First-principles data

* a-HfO2 with a surface OH coverage of 6.7 per nm², reaction O-[C6H12BO2]* + HfCl4 → O-HfCl3* + [C6H12BO2]Cl at a full inhibitor layer of pinacolborane (bound by HBpin + H* → BC6H12O2* + H2; 3.3 per nm²), less one molecule per cell,, simulation cell cross-section 1.19 nm²: r2SCAN+rVV10 (remark: one patch of a glass that a learned potential made) r‡(B–Cl) for the reacting atoms 1.85 Å, r‡(Hf–O) for the reacting atoms 1.98 Å, r‡(B–O) for the reacting atoms 2.21 Å, r‡(Hf–Cl) for the reacting atoms 2.59 Å